DFT (PBEsol) predicts that Mg3BeSe4 in No. 215 has a harmonic mean of the directional hole effective masses of 0.514 m0, a modulus of rigidity (Hill average) of 20.12 GPa, a Young's modulus (Voigt–Reuss–Hill average) of 53.75 GPa, a max. Γ phonon freq. (computed cell) of 442.3 cm-1, a ΔE_mix vs. F-43m MgSe and F-43m BeSe of 42.69 meV atom⁻¹ and a Poisson's ratio (Hill) of 0.336.